Simulation summary

r2SCAN shifted to the HSE06 gap gives AuIrS2 in No. 15 a calculated onset above band gap of 0.17 eV, an onset of direct absorption at 10 per μm of 2.10 eV, a direct absorption at 589 nm of 10 per μm and an efficiency of an ideal solar cell 0.5 μm thick by direct absorption of 26.2 %. r2SCAN shifted to the HSE06 gap predicts that O20PaTh9 in No. 2 has a calculated onset above band gap of 0.08 eV, an onset of direct absorption at 10 per μm of 7.05 eV, a direct absorption at 589 nm of 0.00 per μm and an efficiency of an ideal solar cell 0.5 μm thick by direct absorption of 11.3 %. r2SCAN+rVV10 shifted to the HSE06 gap gives FeK2S4V in No. 70 a calculated onset above band gap of 0.58 eV, an onset of direct absorption at 10 per μm of 2.97 eV, a direct absorption at 589 nm of 0.00 per μm and an efficiency of an ideal solar cell 0.5 μm thick by direct absorption of 8.3 %. r2SCAN+rVV10 shifted to the HSE06 gap gives AgCeSSe2Sr in No. 63 a calculated onset above band gap of 0.55 eV, an onset of direct absorption at 10 per μm of 4.56 eV, a direct absorption at 589 nm of 0.00 per μm and an efficiency of an ideal solar cell 0.5 μm thick by direct absorption of 2.7 %. r2SCAN+rVV10 shifted to the HSE06 gap predicts that titanium disulfide (TiS2) in No. 166 has a calculated onset above band gap of 0.59 eV, an onset of direct absorption at 10 per μm of 1.23 eV, a direct absorption at 589 nm of 23 per μm and an efficiency of an ideal solar cell 0.5 μm thick by direct absorption of 10.9 %. r2SCAN shifted to the HSE06 gap predicts that Li2Cu2PuS4 in C2/m has a calculated onset above band gap of 0.28 eV, an onset of direct absorption at 10 per μm of 1.40 eV, a direct absorption at 589 nm of 20 per μm and an efficiency of an ideal solar cell 0.5 μm thick by direct absorption of 22.9 %. r2SCAN+rVV10 shifted to the HSE06 gap predicts that CsNaLiAs in P21/m has a calculated onset above band gap of 0.40 eV, an onset of direct absorption at 10 per μm of 2.19 eV, a direct absorption at 589 nm of 7.6 per μm and an efficiency of an ideal solar cell 0.5 μm thick by direct absorption of 25.4 %. r2SCAN shifted to the HSE06 gap gives H3La2N in No. 12 a calculated onset above band gap of 0.27 eV, an onset of direct absorption at 10 per μm of 2.91 eV, a direct absorption at 589 nm of 0.00 per μm and an efficiency of an ideal solar cell 0.5 μm thick by direct absorption of 8.0 %. r2SCAN+rVV10 shifted to the HSE06 gap predicts that SSe3Sn4 in No. 6 has a calculated onset above band gap of 0.45 eV, an onset of direct absorption at 10 per μm of 1.86 eV, a direct absorption at 589 nm of 30 per μm and an efficiency of an ideal solar cell 0.5 μm thick by direct absorption of 20.2 %. r2SCAN+U shifted to the HSE06 gap gives CrGaO6V in No. 102 a calculated onset above band gap of 0.00 eV, an onset of direct absorption at 10 per μm of 1.66 eV, a direct absorption at 589 nm of 15 per μm and an efficiency of an ideal solar cell 0.5 μm thick by direct absorption of 31.9 %. r2SCAN shifted to the HSE06 gap predicts that O4Rb4Ru in No. 87 has a calculated onset above band gap of 0.03 eV, an onset of direct absorption at 10 per μm of 3.17 eV, a direct absorption at 589 nm of 0.00 per μm and an efficiency of an ideal solar cell 0.5 μm thick by direct absorption of 5.0 %. r2SCAN+rVV10 shifted to the HSE06 gap predicts that AsMg3P in No. 11 has a calculated onset above band gap of 0.43 eV, an onset of direct absorption at 10 per μm of 3.34 eV, a direct absorption at 589 nm of 0.00 per μm and an efficiency of an ideal solar cell 0.5 μm thick by direct absorption of 10.2 %. r2SCAN+rVV10 shifted to the HSE06 gap gives As2Pd3S8 in No. 164 a calculated onset above band gap of 0.16 eV, an onset of direct absorption at 10 per μm of 2.88 eV, a direct absorption at 589 nm of 0.00 per μm and an efficiency of an ideal solar cell 0.5 μm thick by direct absorption of 15.6 %. r2SCAN shifted to the HSE06 gap+SOC gives Br4Cl2Fr2Po in No. 139 a calculated onset above band gap of 0.22 eV, an onset of direct absorption at 10 per μm of 2.80 eV, a direct absorption at 589 nm of 0.00 per μm and an efficiency of an ideal solar cell 0.5 μm thick by direct absorption of 8.2 %. r2SCAN+rVV10 shifted to the HSE06 gap predicts that Rb5Te3 in I4/m has a calculated onset above band gap of 2.06 eV, an onset of direct absorption at 10 per μm of 3.31 eV, a direct absorption at 589 nm of 0.42 per μm and an efficiency of an ideal solar cell 0.5 μm thick by direct absorption of 7.9 %. r2SCAN shifted to the HSE06 gap gives NbNi2Sn2Y in No. 31 a calculated onset above band gap of 0.40 eV, an onset of direct absorption at 10 per μm of 1.16 eV, a direct absorption at 589 nm of 62 per μm and an efficiency of an ideal solar cell 0.5 μm thick by direct absorption of 11.6 %.